Simulation summary

When a C atom (in C5HF6O2; bonded to 3 F and C; one of 2 alike) of reacted hexafluoroacetylacetone (enol) (split into C5HF6O2 (on Mo) and H (on O)) on p(2×1)-O/Mo(110) (0.5 ML, threefold hollow) (coverage = 0.89/nm2) is calculated with RPBE ΔSCF on r2SCAN+rVV10 geometries (remark: not checked against measurements; other products may be lower), the core-level C 1s binding-energy shift (relative to C bonded to 3 F and C in gaseous Hhfac, 1.32, 1.34, 1.35 and 1.54 Å from its heavy neighbours, after adding the adsorbate-free surface's work function) is -2.46 eV.
We ran r2SCAN+rVV10 on an Mo(100) substrate with a pseudomorphic Co coating (remark: this method missed its lab check on wetting; the slab's magnetism may be an artefact) and found that its binding energy per atom of the first monolayer relative to free atoms (positive = bound) is 5.20 eV and its energy per atom to bury the first monolayer beneath the top substrate layer is 0.76 eV.
When an O atom (bonded to 2 In and 1 Zn; to 3 In and 1 Zn without the defect; 2.29 Å from the defect) at an O vacancy (charge +2; the missing O was bonded to 2 In and 1 Zn; nearest metals Zn at 2.0 Å, In at 2.4 Å, In at 2.5 Å, In at 3.4 Å and In at 3.5 Å) in In-Ga-Zn oxide (amorphous, 5:1:3 metal atomic ratio) is calculated with DFT (r2SCAN) (remark: such values missed their lab check; a learned potential made the glass), the ¹⁷O quadrupolar coupling constant C_Q is -3.92 MHz and the η (EFG) is 0.87.
When an N vacancy near the interface of Si3N4 on the polar faces of GaN (5.3 Å into the amorphous Si3N4 from interface 2, the N face, (000-1), of GaN against Si3N4, at a site bonded to 3 Si) is calculated with HISS (remark: one site in one model; includes a wider rearrangement of the stack; the defect moves or rebonds away from this site; the same calculation in HSE06 missed its lab check), the trap energy E_T − E_V for the +1/0 transition, with respect to the GaN valence band is 2.70 eV.
We ran ωB97M-V/SMD//B3LYP-D4 on the fourth intermediate in the aqueous oxidation of the Si-H bond of SiHF2-H by HO2⁻ (3 further explicit waters, etchant at 1 mol/L, multistep oxidation; at this point: adduct) and found that its Wiberg index of the scissile Si–H bond to the leaving group is 0.83, its intrinsic atomic orbital (IAO) charge on the Si center is 1.45 e, its charge of the departing H atom in the intrinsic atomic orbital basis is -0.24 e and its Wiberg index of the Si–O bond just formed is 0.53.
We ran r2SCAN+rVV10 on the reaction Hf(NO3)4 → Hf(NO3)3* + NO3* on a-TiO2 with an OH site density of 4.1 sites/nm² (supercell area of 1.46 nm²) (remark: this method missed its lab check on barriers; a lower path may exist; one patch of a glass that a learned potential made) and found that its activation barrier from the adsorbed state is 0.74 eV and its ΔE‡ relative to the separated reactants is -1.08 eV.
We ran ωB97X-D3(BJ) on gaseous C3F3⁺ (singlet, cation of: trifluoropropargyl radical) and found that its lowest F Hirshfeld atomic charge is 0.10 e, its most positive fluorine Hirshfeld atomic charge is 0.14 e, its lowest C Hirshfeld atomic charge is -0.05 e and its most positive carbon Hirshfeld atomic charge is 0.40 e.
When the 84 O atoms in In-Ga-Zn oxide (amorphous, 1:1:4 metal atomic ratio) (quenched structure 3, no defects) is calculated with r2SCAN with semicore states (remark: such values missed their lab check; a learned potential made the glass), the mean absolute C_Q(¹⁷O) (all sites) is 3.08 MHz, the site-averaged magnitude of the ¹⁷O NMR quadrupolar coupling C_Q (21 sites with 3 metal atoms in the first coordination shell) is 4.63 MHz and the site-averaged magnitude of the ¹⁷O NMR quadrupolar coupling C_Q (63 sites with 4 metal atoms in the first coordination shell) is 2.57 MHz.
When an O atom (neighbours Zn at 2.04 Å (which has 4 O), In at 2.11 Å (5 O), In at 2.19 Å (5 O), In at 2.33 Å (6 O)) in amorphous ternary oxide containing indium and zinc in a mole ratio of 1 to 2 (quenched structure 2, no defects) is calculated with HSE06 ΔSCF on r2SCAN geometries (remark: not checked against measurements; a learned potential made the glass), the E_B(O 1s) − ⟨E_B(O 1s, defect-free film)⟩ is 0.02 eV.
We ran hybrid DFT (HSE06) on O vacancy with 2 added F atoms near the amorphous HfO2/amorphous InGa3Zn2O8 interface (distance from interface 1 into the amorphous InGa3Zn2O8: 6.3 Å) (remark: one site in one model; a nearby site is lower; a lower state of another sort isn't counted; a lower structure may be missing; not checked against measurements) and found that its E_reaction (passivation, F2 reservoir) at E_F = E_midgap of amorphous InGa3Zn2O8, negative for exothermic is -5.74 eV and its passivation energy from 2 HF with H2 as by-product, negative when exothermic, Fermi level mid-gap in amorphous InGa3Zn2O8 is 0.07 eV.
When an O atom (bonded to 2 Si at 1.62 to 1.67 Å with an angle of 119°; 1.4 Å from the defect's centre; 1.3 Å into the Si from the interface) at a regular Si-Si bond with added H and NH2 (charge 0; 0.4 Å into the Si from the interface) in a stack of structural model 2 of SiO2 on (001)-oriented Si is calculated with PBEsol ΔSCF on HSE06 geometries (remark: atoms' shifts narrowly missed their lab check; one small model of the interface; includes this model's interface dipole), the O 1s CLS vs. mean BE inside defect-free a-SiO2 is -1.60 eV, the oxygen 1s chemical shift excluding final-state screening, referred to the average photoemission line inside the amorphous SiO2 film without the defect is -0.24 eV and the O 1s final-state shift, referenced to the mean peak position in the interior of the pristine amorphous SiO2 is -1.36 eV.
When gadolinium-doped ZrO2 in the polar Pca2_1 phase, Gd on 6.25% of cation sites with compensating V_O on 1.56% of O sites ((001) growth plane, 0% biaxial strain, disorder represented by a single quasi-random Zr30Gd2O63 supercell) is calculated with r2SCAN+rVV10 (remark: not checked against measurements), the mean static dielectric constant at fixed strain is 26.5, the ε_zz^S (static, z along the film normal) is 31.4, the orientationally averaged ε_∞ is 4.98, the ε_11^S (static, a = long axis) is 21.2, the static relative permittivity ε_r along the b axis at constant strain is 27.0 and the ε_33^S (static, polar axis c) is 31.4.
When the gas-phase dissociative ionization e⁻ + MgBr(NH2) → MgBr + NH2⁺ + 2 e⁻ is calculated with r2SCAN-D4//ωB97X-D3(BJ) (remark: not checked against measurements), the 0 K thermochemical threshold energy is 14.37 eV.
When an O atom (bonded to 4 In at 2.11 to 2.28 Å) in amorphous ternary oxide containing indium and gallium in a mole ratio of 3 to 1 (quenched structure 4, no defects) is calculated with DFT (r2SCAN) (remark: such values missed their lab check; a learned potential made the glass), the ¹⁷O quadrupolar coupling constant C_Q is -1.93 MHz and the η (EFG) is 0.87.
When the reaction Si-O + NH3 → Si-NH2 + H-O of one molecule with one Si-O bond in Si32C16O48H32 supercell representing OSG (SiCOH) with one CH2 bridge per three oxygen bridges (for one representative 1.62 Å Si–O bond, attacked Si coordinated by 4 O, leaving O by 2 Si, Si–O–Si angle 144°) is calculated with PBE0-D3(BJ) on r2SCAN+rVV10 geometries (remark: the same calculation in r2SCAN+rVV10 missed its lab check on reaction energies; the glass is a bond-switching model), the ΔE_rxn (vs. free molecule + empty glass, negative = favourable) is 1.16 eV.
We ran ωB97M-V//ωB97X-D3(BJ) on the gas-phase reaction e + BaS → S⁺ + Ba + 2e (remark: not checked against measurements) and found that its 0 K thermochemical threshold energy is 14.69 eV.
When W(CO)6 adsorbed on a full inhibitor layer of aniline (bound by aniline + OH* → C6H6N* + H2O; 4.5 per nm²) on amorphous Al2O3 with 7.2 OH per nm² (1.11 nm² cell, gas at 10 Pa) is calculated with transition-state theory on HSE06-D3(BJ)//r2SCAN+rVV10 (remark: not checked against measurements; one patch of a glass that a learned potential made; the slab has a lower form; with estimated vibrations), the log10 of the equilibrium site occupancy (fraction of sites) by the intact molecule at 250 °C, neglecting reactions is -9.4.
When F incorporated on the C sublattice (F(C)) in 4H-SiC (P63mc) (ground-state configuration in each charge state) is calculated with DFT (r2SCAN) (remark: not checked against measurements), the defect relaxation volume for q = 0 is 6.5 Å³, the slope of the defect formation energy versus biaxial strain in the (001) plane (tensile positive) for charge state 0 is -47 meV/%, the strain derivative of the defect formation energy for uniaxial stress along [100] (tensile strain positive), charge state 0, minimum over defect orientations is -77 meV/% and the maximum ∂E_form/∂ε over orientations, uniaxial tension along [100] with lateral relaxation, charge state 0 is 97 meV/%.
We ran HSE06 on r2SCAN geometries on an O atom (bonded to 1 In, 1 Ga and 1 Zn; 2.69 Å from the defect) at interstitial H (charge -1; as a hydroxyl; nearest metals Zn at 2.4 Å, Zn at 2.5 Å, Ga at 2.5 Å, Ga at 2.5 Å and In at 2.8 Å) in amorphous InGaZnO4 (remark: such values missed their lab check; a learned potential made the glass; metals trap two of the electrons, and in HSE06 such forms are almost never as stable as charge +1) and found that its ¹⁷O quadrupolar coupling constant C_Q is 5.64 MHz.
When the gas-phase ion-pair formation e⁻ + SeHMe → SeMe⁺ + H⁻ + e⁻ is calculated with ωB97M-V//ωB97X-D3(BJ) (remark: not checked against measurements), the 0 K thermochemical threshold energy is 11.21 eV.
When an ordered monolayer of the carboxylic acid C9H18O2 (R-COOH → RCOO* + ½ H2, R = octyl) on bare Cu(111) surface is calculated with BEEF-vdW on rev-vdW-DF2 geometries (remark: this kind of calculation missed its lab check), the coverage Γ of lowest E per molecule (tested at 3.64, 4.55 and 5.21) is 4.55 molecules/nm².
When Cl⁺ fragment ion production via e⁻ + ZrCl(OH) → Zr(OH) + Cl⁺ + 2e⁻ in the gas phase is calculated with PBE0-D3(BJ)//ωB97X-D3(BJ) (remark: not checked against measurements; a ground state's spin is unsure), the 0 K thermochemical threshold energy is 18.34 eV.
We ran r2SCAN+rVV10 on the 180° domain wall on (21-30) in wurtzite Al0.917Sc0.083N (an IDB* with a kink every 2½ cells, whose step moves those kinks, one random arrangement of 216 sites) (remark: not checked against measurements) and found that its domain wall formation energy (DWE) is 259 mJ/m².
When HfO2 (tetragonal, P42/nmc, (100) orientation) between the Ti-terminated (111) faces of two TiN electrodes shorted together (8 cation planes thick, clamped to the polar phase's lattice, pseudocubic indices, fourfold axis in the plane along the polar phase's long axis, rock-salt TiN strained to fit the film, abrupt single-domain model) is calculated with r2SCAN+rVV10 (remark: not checked against measurements), the energy difference ΔE with respect to the equivalent polar-film capacitor is 48 meV per formula unit and the part of the energy relative to the polar capacitor that comes from the two interfaces and the field is -0.41 J/m².
When the gas-phase reaction CH3CH(CH3)NCHCHNH → CH3CHCH2 + NHCHCHNH is calculated with r2SCAN+rVV10//PBE0-D3(BJ) (remark: not checked against measurements), the ΔH_r(T = 298 K) is 102.6 kJ/mol.
We ran LAK on r2SCAN geometries on Be-substituted GaN (P63mc, Ga-site dopant fraction 2.78%, dopant concentration 1.2×10²¹ cm⁻³) (periodic charge-neutral doping, pristine r2SCAN lattice constants, SOC not included) (remark: not checked against measurements) and found that its M_rms·V_cell for dopant scattering of holes (q = 0.61 Å⁻¹, states 0.17 eV from E_v) is 25 eV Å³.
We ran r2SCAN-D4/SMD//B3LYP-D4 with no outer waters on the reaction [Fe(H2O)6]³⁺ + HS⁻ ⇌ [Fe(HS)(H2O)5]²⁺ + H2O in aqueous solution (ligand, in any protonation state: sulfide) (remark: the same calculation in ωB97M-V/SMD missed its lab check; the method's mean absolute error on like measurements is 8.8 log units) and found that its log K for binding at 25 °C is 24.5.
When a Zn atom (bonded to 4 O at 1.88 to 2.12 Å) in amorphous ternary oxide containing indium and zinc in a mole ratio of 1 to 5 (quenched structure 1, no defects) is calculated with LAK on r2SCAN geometries (remark: such values missed their lab check; a learned potential made the glass), the ⁶⁷Zn C_Q is 30.9 MHz.
When a superlattice built from repeated rutile TiO2/HfO2 (001) bilayers (alternating layers 3 and 3 cation planes thick, no external stress, space group Pm, ideal rutile setting with a ≤ b) is calculated with DFT (PBEsol) (remark: the same calculation in PBEsol on the r2SCAN+rVV10 structure missed its lab check; functionals give different space groups), the clamped-ion permittivity ε_∞,a is 5.68, the clamped-ion permittivity along the b axis is 5.60 and the high-frequency relative permittivity parallel to the c axis is 6.48.
When the gas-phase reaction WCl5 + SiF(OSiH3)3 → WCl4F + SiCl(OSiH3)3 (second reactant: a molecular model of a fluoride; surface modeled: silica) is calculated with transition-state theory with Eckart tunneling on PW6B95-D3(BJ)//ωB97X-D3(BJ) (remark: not checked against measurements; strong spin-orbit coupling is left out), the log10 of the high-pressure-limit rate constant (cm³ molecule⁻¹ s⁻¹) at 100 °C is -26.0, the log10 of the high-pressure-limit rate constant (cm³ molecule⁻¹ s⁻¹) at 200 °C is -23.9, the log10 of the high-pressure-limit rate constant (cm³ molecule⁻¹ s⁻¹) at 300 °C is -22.5 and the log10 of the high-pressure-limit rate constant (cm³ molecule⁻¹ s⁻¹) at 400 °C is -21.5.
We ran optB88-vdW//rev-vdW-DF2 on the conversion of adsorbed Al(CH3)2 and adsorbed TaCl5 into adsorbed Al(CH3)2Cl and adsorbed TaCl4 on Al-terminated Al3Ta(110) (remark: the same calculation in rev-vdW-DF2 missed its lab check) and found that its activation energy E_a (reference: reactants adsorbed separately) is 0.01 eV.
When gaseous Ge(O)H2⁺ (doublet, cation of: dihydridooxogermanium) is calculated with ωB97X-D3(BJ) (remark: the ion is at best metastable), the q_Hirshfeld(Ge) is 0.89 e, the q_Hirshfeld(O) is -0.04 e, the Hirshfeld net atomic charge on each hydrogen is 0.08 e, the integrated spin density on the Ge atom (Hirshfeld partitioning) is 0.02, the integrated spin density on the O atom (Hirshfeld partitioning) is 0.94 and the Hirshfeld spin on each H is 0.02.